First-principles data

## bare Cu(111) slab, surface Cu atom (bonded to 9 Cu, and to O of the adsorbate; 0.1 Å above the adsorbate-free surface's top heavy atom; one of 2 alike) beside intact adsorbed Al(OMe)3, coverage 1.14 per nm²
r2SCAN on r2SCAN+rVV10 geometries results
Bader charge of Cu (ground state): 0.16 e
Bader charge of Cu (with the core hole, counting its charge): 0.67 e
range of the initial-state Cu 2p3/2 shifts over the like atoms (highest less lowest): 0.05 eV

## α-cristobalite SiO2(101) with 4.9 single silanols per nm², Cu atom (in C5H12CuNO; bonded to O and N, and to 2 O of the surface) of the adsorbed product of the step O-H* + Cu(dmap)2 → O-Cu(dmap)* + Hdmap (dmap = 1-dimethylamino-2-propoxo), coverage 0.61 per nm²
r2SCAN on r2SCAN+rVV10 geometries results
remark: the product may have lower forms
Bader charge of Cu (ground state): 1.10 e
Bader charge of Cu (with the core hole, counting its charge): 1.38 e
local spin moment of Cu (ground state): 0.61 μB
local spin moment of Cu (with the core hole): 0.04 μB
adsorbate's gain of Bader electrons with the core hole (which overstates the charge transfer): 0.31

## IrAl (space group Pm-3m), copper diffusion via vacancies, on Al's site, paired with a vacancy of Al
r2SCAN results
Bader charge of Cu (in the lowest state): 0.29 e
magnetic moment of Cu (in the lowest state): 0 μB
relaxation volume (in the lowest state): -8.7 Å³
shortest Cu-Ir distance (in the lowest state): 2.61 Å
shortest Cu-Al distance (in the lowest state): 2.93 Å